Calculated properties

melt-quenched amorphous InGaZnO4 (quench rate 3 K/ps), Zn atom (bonded to 4 O at 1.86 to 2.10 Å), undefected host, quenched structure no. 8 | r²SCAN (remark: such values missed their lab check; a learned potential made the glass) | nuclear quadrupole coupling constant C_Q of ⁶⁷Zn -30.7 MHz | quadrupole asymmetry parameter η 0.19